Computed values

Crystal; Symmetry; Theory; Result
Ac₂ZnMnO₆; C2/m, No. 12; HSE06; calculated band gap Eg 3.15 eV
Ba₄Nb₂O₉; P-3m1, No. 164; HSE06; calculated band gap Eg 4.49 eV
AuAlS₂; R-3m, No. 166; HSE06; "calculated min. direct gap 3.04 eV; calculated band gap with SOC 2.41 eV; calculated minimum vertical band gap in the presence of SOC 2.83 eV"
Mn₂FeTa₆O₁₈; C2/m, No. 12; r²SCAN+U; net magnetic moment μ 0.00 μB/atom
WCl₄; P-1, No. 2; r²SCAN+U+rVV10; "B/G 1.80; longitudinal speed of sound 2.66 km s⁻¹; transverse wave speed cT 1.50 km s⁻¹; mean sound speed 1.67 km s⁻¹; Debye temp. 171 K; theoretical minimum κL 0.37 W/(m·K)"
Tl₂PdF₅; P4/mmm, No. 123; HSE06; calculated min. direct gap 3.01 eV
SrFeF6; R-3m; r²SCAN+U; "electric field gradient Vzz at Sr 0.60 ×10²¹ V/m²; Sr-site field-gradient asymmetry parameter 0.00; magnitude of the Sr quadrupole coupling constant 4.44 MHz; highest nuclear quadrupole resonance frequency of strontium 0.739 MHz; electric field gradient Vzz at Fe -1.50 ×10²¹ V/m²; Fe-site field-gradient asymmetry parameter 0.00"
BiCr(SeO₃)₃; P2₁2₁2₁, No. 19; r²SCAN+U; V/N 14.9 Å³ per atom
CrVO₄; P2₁, No. 4; r²SCAN+U shifted to the HSE06 gap; "calculated absorption onset energy minus bandgap 0.16 eV; direct absorption onset at α = 10 μm⁻¹ 2.43 eV; α_dir(589 nm) 0.00 per μm; ideal solar conversion efficiency of a 0.5 micron thick PV cell without phonon-assisted absorption 17.3 %"
Y₃IrGa₃Sn₂; P-62m, No. 189; r2SCAN; "electric field gradient Vzz at Y 2.29 ×10²¹ V/m²; Y-site field-gradient asymmetry parameter 0.05; electric field gradient Vzz at Ga -9.76 ×10²¹ V/m²; Ga-site field-gradient asymmetry parameter 0.08; magnitude of the Ga quadrupole coupling constant 40.4 MHz; highest nuclear quadrupole resonance frequency of gallium 20.2 MHz"
CePd₂Ga; Pnma, No. 62; r2SCAN; net magnetic moment μ 0.00 μB/atom
SrSnOTe; Pbcm; r²SCAN+rVV10; "hull distance 131 meV/atom; cohesive energy Ec 4.36 eV/atom; density ρ 5.27 g/cm3; formation enthalpy with spin-orbit coupling -1.659 eV/atom"